We ran optB88-vdW on GaBAsSb (R3m) and found that its cell volume per atom is 21.2 A^3/atom.

When Cd2Zn2Se3Te (Pm) is calculated with PET-OMAD-S (machine-learned potential), the cell volume per atom is 26.6 A^3/atom.

When InCu3O2 (Cmme) is calculated with DFT-r2SCAN, the formation enthalpy is -0.48 eV atom⁻¹.

When MgZnO2 (P-4m2) ((001)-plane biaxial strain: -0.5%) is calculated with rigid-ion Morse (force field) (remark: without LO-TO splitting), the highest-frequency Γ mode without LO–TO splitting is 612 cm^-1.

We ran DFT-PBE on PbGa2O4 (Ama2) and found that its formation enthalpy is -1.67 eV atom⁻¹.

We ran MS2 on an isolated sheet of ZrPtS2Se2 (remark: doubtful) and found that its ionization potential is 6.06 eV.

We ran LAK on double perovskite Ba2ScTaO6 (Fm-3m) and found that its cell volume per atom is 14.4 A^3/atom.

We ran PBE+D3(BJ) on AuI (P42/ncm) ((001)-plane biaxial strain: +1.5%) and found that its calculated minimum direct band gap is 1.762 eV.

When GeSi7C8 (P3m1) (+1% [0001] uniaxial strain) is calculated with DFT-r2SCAN, the directional harmonic mean hole mass ⟨1/m_h*⟩⁻¹ is 0.588 m_0, the E(ε) − E(0) is 1.787 meV atom⁻¹ and the uniaxial stress (tension positive) is 5.408 GPa.

When VNbSi4 (C2/m) is calculated with SevenNet-0 (machine-learned potential), the cell volume per atom is 13.9 A^3/atom.

We ran PET-OMat-S (machine-learned potential) on Fe7Si4 (P-6m2) and found that its lowest optical-branch frequency at the BZ center (negative for an imaginary mode) is -90.15 cm^-1.

When GaB5N5P (Amm2) is calculated with PBE+D3(BJ), the theoretical density is 2.935 g/cm^3, the mean nearest-neighbor separation is 1.504 Å, the lattice parameter a is 6.525 Å, the lattice constant b is 2.689 Å, the c lattice constant is 14.49 Å and the ⟨d_NN⟩ (Ga site, 3-fold coordination) is 1.800 Å.

When PtCo2Ni (P4/mmm) is calculated with MACE-MPA-0 (machine-learned potential) (remark: without LO-TO splitting), the highest-frequency Γ mode without LO–TO splitting is 218 cm^-1.

When SrAl2PbO6 (P4/mmm) (pressure: 12 GPa) is calculated with PW91, the cell volume per atom is 10.4 A^3/atom.

We ran DFT-r2SCAN on Rb4Co3ZnF12 (Cmmm) and found that its total magnetic moment per atom is 0.15 μB/atom.

When layered hexagonal AlN (P63/mmc) (-2.4% [0001] uniaxial strain) is calculated with GW (G₀W₀@PBE), the calculated energy band gap is 4.95 eV. Measurements on unstrained AlN (2H, P63mc) find a band gap of 6.2 eV (direct).